DFT results

hcp-Ru STGB (10-13)[1-210] with Cu solute, one solute atom per 0.67 nm² | r2SCAN meta-GGA (remark: not checked against measurements; the host has moments that may be an artifact) | free-surface segregation energy from a substitutional site in bulk Ru (negative if bound) (solute left where the cleavage finds it) -1.18 eV